Compound; Space group; System; Functional; Remark; Result
AuPd4Ba2Ge3; No. 115; Cu_Au center, 1 out of 4; optPBE-vdW; -; density of states within about 0.4 eV of the Fermi energy 0.534 states/eV per atom
AlGeO3; P-31m; (10-10) surface, 16.8 Å film; WC; doubtful: it includes the strain energy of another functional's geometry; surface energy σ 1.4 J m⁻²